First-principles data

- FePt3Ni3 (R3m): r2SCAN meta-GGA N(E) within ~0.2 eV of EF 0.784 states/eV per atom, spin polarization around the Fermi energy -52.78 %, maximum site-projected spin moment 3.146 μ_B
- Tl3CoCl5 (I4/mcm), neutral Tl vacancy (10-fold site), 36-atom cell: HSE06 hybrid DFT (remark: doubtful: the cell's symmetry or starting geometry may have kept it from a lower structure) calculated widest band gap in the vicinity of the Fermi level 3.326 eV, maximum site-projected spin moment 2.645 μ_B, calculated energy of the lowest unoccupied state relative to the highest occupied state 0.000 eV
- Ti3Sn (Pm-3m), Si substituting for Ti, 1 in 24: r2SCAN meta-GGA N(E) within ~0.4 eV of EF 1.252 states/eV per atom
- Ni2AlP (P2_1/c): MACE-MPA-0 (machine-learned potential) VRH shear modulus G 59.31 GPa, Hill Young's modulus EH 156.4 GPa, ν_VRH 0.318, longitudinal wave speed cL in a polycrystal 6.189 km s⁻¹, speed of sound (shear waves, polycrystal) 3.195 km s⁻¹, elastic Debye temperature θD 458.6 K
- AgCuZn2 (I-4m2): r2SCAN meta-GGA N(E) within ~0.4 eV of EF 0.218 states/eV per atom
- CoCuC8N12 (Cmmm): r²SCAN+rVV10 (remark: not the ground state; doubtful: the cell and its end members may not have kept one structure) E_mix (ref. CuC4N6 and CoC4N6, both P42/mnm) 8.048 meV/atom
- MoSi2-type Ti2Pd (I4/mmm), titanium-site ruthenium (Ru(Ti)), 1 in 18: DFT-LDA (remark: doubtful: it includes the strain energy of another functional's geometry) substitution energy E_sub 0.55 eV
- Hf2Mn3Fe (R-3m), neutral manganese on the iron site (Mn(Fe)), 24-atom cell: PBEsol+DMFT largest long-lived d-shell local moment in the paramagnetic state 1.137 μ_B, largest equal-time local magnetic moment of any d shell 2.333 μ_B
- Ba3SrMg8 (P3m1), barium-site calcium (Ca(Ba)) (next to 3 Ba, 12 Mg and 1 Sr), 1 in 9: DFT (PBEsol) substitution energy E_sub 0.02 eV
- Ca4Mg2Co3Rh (C2): DFT (PBEsol) heat of formation 0.05 eV/atom
- K2FeRuO6 (R-3m): r2SCAN meta-GGA calculated bandgap 0.00 eV
- CaMg14Zr (P4/mmm), neutral zirconium on the magnesium site (Zr(Mg)) (site 4 of 5), 32-atom cell: DFT-LDA N(E) within ~0.4 eV of EF 0.620 states/eV per atom
- La4Cu2O (I4/mmm): HISS calculated bandgap 0.00 eV
- CrRh2 (P-62m), (10-10) slab, 12.2 Å film: r2SCAN meta-GGA (remark: doubtful) net spin moment 0.66 μB per atom
- Nb3TaCo4Si4 (Pmm2): r2SCAN meta-GGA net spin moment 0.37 μB per atom
- Ni2InSn (Pmm2): DFT-LDA N(E) within ~0.4 eV of EF 0.528 states/eV per atom